Q: What does DFT-r2SCAN give for a Zn atom (bonded to 4 O; 3.73 Å from the defect) at an O vacancy holding one H (charge +1; as H on metal; the missing O was bonded to 1 In, 1 Ga and 1 Zn; nearest metals Zn at 1.8 Å, Ga at 2.2 Å, In at 2.2 Å, Ga at 3.2 Å and Zn at 3.7 Å) in reduced-density amorphous InGaZnO4 (ρ = 4.75 g cm⁻³) (remark: not checked against measurements; a learned potential made the glass; without the cell's charged background, about 0.2 eV higher per unit of positive charge; with the core hole its sign may differ)?
A: The initial-state Zn 1s binding-energy shift (relative to its element's mean in the defect-free film) is 0.19 eV and the initial-state Zn 1s binding-energy shift (relative to the same atom without the defect) is 0.13 eV.